DFT results

| Crystal | Space group | Method | Atomic volume [Å3/atom] |
|---|---|---|---|
| Sn8GePb7 | P-4 | GGA-PBEsol | 36.8 |
| monoclinic Li2 S6 Si1 Y2 | #9 | HSE06 hybrid DFT | 22.1 |